Simulation summary

When the (110) surface plane of zinc-blende CdSe (8.6 Å slab) is calculated with PBEsol, the ionization energy is 5.7 eV. Experiment gives CdSe (phase not stated) an ionisation energy of 6.62 eV (single crystal, (110) face, 1x1 surface).